DFT results

LDA predicts that a vanadium substitutional on chromium (4-fold site) in tetragonal MgCr₅Se₈ (I4̄m2, #119) (1/10 substitution) (remark: doubtful: it includes the strain energy of another functional's geometry) has an energy of substitution of -0.5 eV.

PET-OMAD-S (machine-learned potential) predicts that the In_Te defect (next to 3 As) in trigonal Ge₂As₂Te₅ (P3̄m1, #164) (1/20 substitution) (remark: doubtful: it includes the strain energy of another functional's geometry) has an energy of substitution of 0.2 eV.

SCAN+rVV10 predicts that the S_O defect (next to 3 Ga) in monoclinic ScInGa₂O₆ (Cm, #8) (1/18 substitution) (remark: doubtful: it includes the strain energy of another functional's geometry) has an energy of substitution of 1.9 eV.

MACE-MPA-0 (machine-learned potential) gives the Mo_Nb defect in hexagonal Nb₃Te₄ (P6₃/m, #176) (1/12 substitution) an energy of substitution of 1.1 eV.

r2SCAN predicts that Cu substituting for Pd in Cs2PdSb2 (C2/c) (1 in 6) has an energy of substitution of 1.2 eV.

PBEsol predicts that the Zn_In defect in trigonal InGa₅P₃As₃ (P3m1, #156) (1/4 substitution) has an energy of substitution of -0.2 eV.

PET-OMat-S (machine-learned potential) gives the Pb_Sc defect (site 3 of 3) in B-type Sc₂O₃ (C2/m, #12) (1/12 substitution) an energy of substitution of 7.8 eV.

r²SCAN+D3(BJ) predicts that the In_Sb defect in trigonal Sc₁₀Sn₃Sb₃ (P31m, #157) (1/9 substitution) has an energy of substitution of 1.3 eV.

r²SCAN+D3(BJ)-ATM gives the Sc_Mo defect in orthorhombic TaWMo₂Se₈ (Imm2, #44) (1/4 substitution) an energy of substitution of -0.3 eV.

HSE06 predicts that the Pt_Pd defect in trigonal ZrPd₂O₆ (P3̄1m, #162) (1/6 substitution) has an energy of substitution of -0.7 eV.

HSE06 gives Zr substituting for Ti (site 2 of 3) in Ti5MoCo4 (P4/mmm) (1 in 20) an energy of substitution of 0.4 eV.

GAM gives the Mn_Nb defect (site 1 of 2) in monoclinic Nb₃Ni₅Sb₅ (C2, #5) (1/6 substitution) (remark: doubtful) an energy of substitution of 0.7 eV.